Calculated properties

At the PET-OMat-S (machine-learned potential) level, Mg2Co2Ga3 (C2/m) shows a volume of 16 Å3/atom.

At the vdW-DF-cx level, MoRuCoSi3 (#25) (remark: doubtful: it includes the strain energy of another functional's geometry) shows a heat of formation of -0.3 eV/atom.

According to PBEsol+D3, SrLiTeF (#129) has a volume of 21 Å3/atom.

At the hybrid DFT (HSE06) level, MnCoPdAu6 (#8) shows a maximum spin magnetic moment on a single atom of 4.541 Bohr magnetons.

At the hybrid DFT (HSE06) level, ordered KTa0.75Nb0.25O3 (#229) shows a calculated Eg of 3.3 eV.

According to DFT-PBEsol, YbCo2Ga2 (#139) has a volume of 16 Å3/atom.

According to DFT (LDA), Fe3Ni (#65) has a magnetic moment of 1.7 Bohr magnetons per atom.

According to optB88-vdW, Cu2SnTe3 (#44) (biaxially strained by +0.5% in the (010) plane) has a volume of 31 Å3/atom.